Calculated properties

We ran r2SCAN+rVV10 on a surface Ga atom (bonded to 3 O, and to Cl of the adsorbate; level with the adsorbate-free surface's top heavy atom; one of 2 alike) beside intact adsorbed HfCl4 on bare (010) β-Ga2O3 (adsorbed at an areal density of 0.73/nm²) (remark: the surface is metastable, as it has a lower form; at best metastable, as a reacted form is lower; a bond of the surface opens) and found that its shortest Ga–O bond length is 1.82 Å, its distance from Ga to its farthest bonded O neighbor is 1.88 Å and its distance from surface Ga to the bonded Cl atom of the adsorbate is 2.27 Å.